Computed values

At the GAM level, neutral Se on the Te site (Se_{Te}) in ordered GeSe0.75Te0.25 (space group Pm) (32-site supercell, all Δμ = 0 relative to the elemental phases) (remark: doubtful: it includes the strain energy of another functional's geometry) shows a formation energy of -0.69 eV. At the DFT (LDA) level, a neutral Ca-on-Li antisite in LiCaAs (space group P4/nmm) (24-atom cell, from the pure elements) (remark: doubtful: it includes the strain energy of another functional's geometry) shows a formation energy of 1.13 eV. According to DFT-r2SCAN, a neutral Li-site vacancy (V_{Li}) in AcLi2NaP2 (space group P-3m1) (54-site supercell, all Δμ = 0 relative to the elemental phases) has a formation energy of 1.86 eV. According to DFT-HSE06, a neutral Hf-site vacancy (V_{Hf}) (13-fold site) in ordered Hf1.5Zr0.5Rh (space group P4/mmm) (24-site supercell, all Δμ = 0 relative to the elemental phases) (remark: doubtful: it includes the strain energy of another functional's geometry) has a formation energy of 2.48 eV. According to DFT-PBEsol, neutral Hg on the Zn site (Hg_{Zn}) (next to 2 S and 2 Se) in Zn2Hg2S3Se (space group Pm) (32-site supercell, all Δμ = 0 relative to the elemental phases) has a formation energy of 1.14 eV. At the PET-OMat-S (machine-learned potential) level, a neutral S vacancy (site 1 of 2) in TiS2 (space group I4/m) (36-atom cell, Ti-rich) shows a formation energy of -0.71 eV. According to DFT-PBEsol, a neutral Rb-site vacancy (V_{Rb}) in AuRbCsP (space group P21/m) (32-site supercell, all Δμ = 0 relative to the elemental phases) has a formation energy of 0.99 eV. At the DFT-HSE06 level, a neutral S interstitial (S_{i}) in Sc3SiS2 (space group Immm) (30-site supercell, all Δμ = 0 relative to the elemental phases) (remark: doubtful: it includes the strain energy of another functional's geometry) shows a formation energy of 1.80 eV.